First-principles data

Compound & Space group & Case & Method & Remark & Electron affinity [eV] \\
\hline
K$_2$NaNbSe$_4$ (1 0 0) surface & I$\bar{4}$2m & 8.0 Å film & r2SCAN & doubtful: the cells may differ in a second way, such as a distortion that only some of them made, so their differences needn't come from the stated change & 3.90 \\